{"compound": "scandium zirconium carbide Sc4Zr4C7", "space_group": "No. 139", "system": "interstitial He (He_i)", "method": "r²SCAN", "binding energy of a single interstitial He atom [eV]": -0.99, "ΔV on adding one He atom [Å^3]": 2.4, "change in total magnetic moment of the cell on adding one He atom [μ_B]": -1.03}
{"compound": "lutetium hafnium oxide Lu2Hf2O7", "space_group": "No. 40", "method": "HSE06", "net magnetization [μB/atom]": 0.0}
{"compound": "barium lanthanum indium arsenide Ba2LaIn5As6", "space_group": "No. 156", "method": "r²SCAN", "atomic volume [Å^3/atom]": 30}
{"compound": "B35C2N35", "space_group": "No. 25", "method": "HSE06+D3", "ΔHf [eV per atom]": -1.3}
{"compound": "scandium tantalum carbide ScTaC2", "space_group": "No. 166", "system": "(10-14) facet, slab: large", "method": "BEEF-vdW, on RPBE's structures", "adsorption energy ΔE_H calculated with the BEEF-vdW functional [eV]": -0.61}
{"compound": "BeGe20Si10N40", "space_group": "No. 6", "method": "r²SCAN", "r2SCAN high-frequency relative permittivity": 4.66}
{"compound": "Hf2CsSb2N", "space_group": "No. 123", "method": "r²SCAN", "E_surf for the lowest-energy termination of the most easily formed face [J/m^2]": 0.20, "WF of the most easily formed facet in its most stable termination [eV]": 1.67}
{"compound": "gallium sulfide Ga2S3", "space_group": "No. 44", "method": "HSE06", "net magnetization [μB/atom]": 0.0}
{"compound": "Sc12Rb2Ge3S12", "space_group": "No. 12", "method": "r²SCAN", "E_surf for the lowest-energy termination of the most easily formed face [J/m^2]": 0.32}
{"compound": "AlFe2Mn2WVSi", "space_group": "No. 115", "system": "(113) facet, NSP calculation", "method": "r²SCAN", "work function φ [eV]": 4.4}
{"compound": "InKGe4Se6S4", "space_group": "No. 5", "method": "r2SCAN+rVV10", "atomic volume [Å^3/atom]": 34}
{"compound": "NaRb2PO4", "space_group": "No. 198", "method": "r²SCAN", "atomic volume [Å^3/atom]": 17}
{"compound": "bismuth magnesium cadmium telluride Bi2Mg16Cd7Te23", "space_group": "No. 1", "system": "(11-1) facet", "method": "r²SCAN", "surface energy σ [J/m^2]": 0.4}
{"compound": "titanium niobium gold boride Ti2NbAu2B4", "space_group": "No. 164", "method": "PBEsol", "bulk modulus B0 [GPa]": 207}
{"compound": "calcium palladium arsenide CaPdAs", "space_group": "No. 109", "method": "r2SCAN+rVV10", "shear modulus μ [GPa]": 31, "modulus of elasticity [GPa]": 82}
{"compound": "Sc8Ba15Li8KSi16", "space_group": "No. 1", "method": "r2SCAN+rVV10", "mass density [g/cc]": 3.61, "energy above the convex hull of competing phases [meV atom⁻¹]": 21, "cohesive energy Ec [eV per atom]": 3.83, "Fermi-level density of states [per eV per atom]": 0.13}
{"compound": "CsNa2", "space_group": "Fd-3m", "method": "r²SCAN", "shear modulus μ [GPa]": 2, "modulus of elasticity [GPa]": 6}
{"compound": "ZrTe2", "space_group": "P63mc", "method": "r2SCAN+rVV10", "atomic volume [Å^3/atom]": 32}
{"compound": "Sc2Pt intermetallic", "space_group": "No. 62", "method": "r²SCAN", "shear modulus μ [GPa]": 29, "modulus of elasticity [GPa]": 79}
{"compound": "Ti2K2O3Se2", "space_group": "No. 12", "method": "HSE06", "calculated smallest direct band-gap energy Eg,dir [eV]": 2.56, "calculated band gap including spin-orbit coupling [eV]": 2.48, "mass density [g/cc]": 3.39, "energy above the convex hull of competing phases [meV atom⁻¹]": 73}
{"compound": "niobium rhenium nitride NbRe5N3", "space_group": "No. 186", "system": "neutral missing N atom (V_N)", "method": "r²SCAN", "change in total supercell magnetisation on introducing a vacancy [μ_B]": 0.00}
{"compound": "Li4Sn", "space_group": "I4/m", "method": "r2SCAN+rVV10", "mass density [g/cc]": 2.69, "energy above the convex hull of competing phases [meV atom⁻¹]": 17, "cohesive energy Ec [eV per atom]": 2.37, "Fermi-level density of states [per eV per atom]": 0.14}
{"compound": "Hf3Sn7O20", "space_group": "P2/m", "method": "r²SCAN", "shear modulus μ [GPa]": 101, "modulus of elasticity [GPa]": 262}
{"compound": "Li2Si7As6", "space_group": "No. 12", "method": "r2SCAN+rVV10", "atomic volume [Å^3/atom]": 22}